DFT results

orthorhombic Au₄BaLaNd₃ [#59], (001) surface
functional: DFT (r2SCAN)
E_vac − EF: 2.20 eV

orthorhombic Ge₅Pt₃Sm₂ [#72], (101) surface
functional: DFT (r2SCAN)
E_vac − EF: 4.20 eV